crystal, symmetry, theory, result
C₁₀H₈ClNO, P1̄, HSE06 hybrid DFT, computed direct gap Eg^dir 3.94 eV; computed SOC-corrected band gap 3.88 eV
C₉H₉BrO, P2₁/c, r2SCAN+rVV10, occupation n_2p per C atom 2.8; occupied C 2p band centre relative to the VBM -4.33 eV; occupation n_1s per H atom 0.6; occupied H 1s band centre relative to the VBM -5.27 eV; occupation n_2p per O atom 4.7; occupied O 2p band centre relative to the VBM -3.88 eV